According to PET-MAD-S 1.6+D3(BJ) (machine-learned potential), C6H8F4Hg2N2 (P-1) has a bulk modulus of 26 GPa.
At the rVV10 level, CBr4 (C2/c) (at 8 GPa) shows a theoretical smallest direct gap of 2.243 eV.
At the DFT-r2SCAN level, a sheet of ordered GeSe0.5Te0.5 (remark: doubtful) shows an electron effective mass of 0.32 m_e.
According to DFT (LDA), Mg4Sc5Ni (P4/mmm) (remark: without LO-TO splitting) has a highest zone-center phonon of 274 cm-1.
According to DFT-r2SCAN, MgCdSn4O6 (Pm) has a theoretical smallest direct gap of 1.343 eV.
At the DFT-PBEsol level, TiFe3Al2 (P4/mmm) (-1.2% biaxial strain in the (001) plane) shows a strain normal to the (001) plane of 1.089 %.
According to HSE06+D3(BJ), C4HN5 (P21/c) (+0.8% biaxial strain in the (010) plane) has a theoretical band gap of 5.20 eV.
At the GW (G0W0 from HSE06) level, RbLiCuAs (P21/m) shows a theoretical band gap of 1.30 eV.
According to PET-OMat-S (machine-learned potential), MnNbO3 (R-3c) has a volume of 12.1 Å³/atom.
According to mBJ, Cd6TiO8 (Fm-3m) has a theoretical smallest direct gap of 2.182 eV.
According to PBEsol+DMFT, Zr3IrCo2 (P-3m1) has a largest lasting moment of a d shell in the paramagnet of 0.780 μB, a largest instantaneous moment of a d shell of 1.554 μB and a mass enhancement of the quasiparticles of 1.806.
According to optPBE-vdW, Rh8Ga (I4/mmm) (remark: doubtful: it includes the strain energy of another functional's geometry) has a formation energy of -0.08 eV/atom.